Simulation summary

SnSe [Cmc21] was studied in vdW-DF-cx, where its magnetic moment equals 0.00 μB per atom. rubidium hexafluorohafnate [I4/m] was studied in PBE0, where its magnetic moment equals 0.00 μB per atom. Within GGA-PBE, TiV₂Mo [Fm3̄m] is found to have a magnetic moment of 0.00 μB per atom. BaSrCrF₆ [Pmmm] was studied in r2SCAN+U, where its magnetic moment equals 0.00 μB per atom. BaSmCo2O5 [P4/mmm] was studied in r2SCAN+U (remark: 4f moments left out), where its magnetic moment equals 0.00 μB per atom. U₂Ru₅B₄ [Pbam] was studied in r²SCAN (remark: the magnetic order is undecided), where its magnetic moment equals 0.35 μB per atom. Lu₃NiCu₂Al₃ [P6̄2m] was studied in r²SCAN, where its magnetic moment equals 0.00 μB per atom. Within r2SCAN+rVV10, CsMo₃Te₆ [P1̄] is found to have a magnetic moment of 0.00 μB per atom. YFeCo₄ [P6̄m2] was studied in r²SCAN, where its magnetic moment equals 1.50 μB per atom. Zr₃Be₅Zn [R32] was studied in r²SCAN, where its magnetic moment equals 0.00 μB per atom. ZrNbN₃ [R3c] was studied in r²SCAN, where its magnetic moment equals 0.00 μB per atom. BaZrSe3 [Pnma] was studied in r2SCAN+rVV10, where its magnetic moment equals 0.00 μB per atom. ScNiSi₂ [Immm] was studied in r²SCAN, where its magnetic moment equals 0.00 μB per atom. Within r²SCAN, HfTaMn₄ [F4̄3m] is found to have a magnetic moment of 0.00 μB per atom. Within r²SCAN, CdUF₆ [P6̄] is found to have a magnetic moment of 0.00 μB per atom. Within r2SCAN+rVV10, VReCl₆ [P31m] is found to have a magnetic moment of 0.00 μB per atom.